harmonic transition-state theory on r2SCAN+rVV10//rev-vdW-DF2 gives the decomposition of surface-bound CHCHCHCHCCH to surface-bound CHCCHCHCCH and hydrogen adatom on Mo(111) (remark: the same calculation in rev-vdW-DF2 missed its lab check on barriers) a log₁₀ of the forward rate constant kf (s⁻¹) at 200 °C of 12.8, a log₁₀ of the forward rate constant kf (s⁻¹) at 300 °C of 12.8, a log₁₀ of the forward rate constant kf (s⁻¹) at 400 °C of 12.8 and a log10 of the reverse rate constant in s⁻¹ at 300 °C, per site at unit coverages of 1.5. harmonic transition-state theory on RPBE//rev-vdW-DF2 gives the decomposition of surface-bound CH2NH to surface-bound CHNH and hydrogen adatom on Ir(111) (remark: the saddle has no imaginary mode on a rigid slab) a log₁₀ of the forward rate constant kf (s⁻¹) at 200 °C of 7.1, a log₁₀ of the forward rate constant kf (s⁻¹) at 300 °C of 8.2, a log₁₀ of the forward rate constant kf (s⁻¹) at 400 °C of 9.0, a log10 of the reverse rate constant in s⁻¹ at 300 °C, per site at unit coverages of 4.4 and a log10 of the reactive uptake coefficient per gas-surface collision at T = 300 °C of -1.9. harmonic transition-state theory on RPBE//rev-vdW-DF2 predicts that N–Si bond scission of SiN* to N* + Si* over Ru(10-15) has a log₁₀ of the forward rate constant kf (s⁻¹) at 200 °C of 5.0, a log₁₀ of the forward rate constant kf (s⁻¹) at 300 °C of 6.4, a log₁₀ of the forward rate constant kf (s⁻¹) at 400 °C of 7.4 and a log10 of the reverse rate constant in s⁻¹ at 300 °C, per site at unit coverages of 0.8. harmonic transition-state theory on r2SCAN+rVV10//rev-vdW-DF2 gives the reaction Rh(cod)* + O* → Rh* + cyclo[CH(O)CH2CH2CHCHCH2CH2CH]* on Rh(111) (cod: 1,5-cyclooctadiene) (remark: the same calculation in rev-vdW-DF2 missed its lab check on barriers; a much lower path may exist; only an estimate, as no saddle converged; the slab's lower magnetic state isn't used) a log10 of the forward rate constant in s⁻¹ at 200 °C, per site at unit coverages of -14.7, a log10 of the forward rate constant in s⁻¹ at 300 °C, per site at unit coverages of -10.1, a log10 of the forward rate constant in s⁻¹ at 400 °C, per site at unit coverages of -6.9 and a log10 of the reverse rate constant in s⁻¹ at 300 °C, per site at unit coverages of 3.5. harmonic transition-state theory on rev-vdW-DF2 gives the reaction Al(CH3)2BrCl* → Al(CH3)2Cl* + Br* on Al/Sc-terminated Al3Sc(111) (remark: this method missed its lab check on barriers) a log₁₀ of the forward rate constant kf (s⁻¹) at 200 °C of 11.6, a log₁₀ of the forward rate constant kf (s⁻¹) at 300 °C of 11.8, a log₁₀ of the forward rate constant kf (s⁻¹) at 400 °C of 11.9 and a log10 of the reverse rate constant in s⁻¹ at 300 °C, per site at unit coverages of 8.4.